Computed values

Compound; Symmetry; Method; Formation enthalpy [eV/atom]
CsNa2ScCl6; R3; DFT-PBEsol; -2.03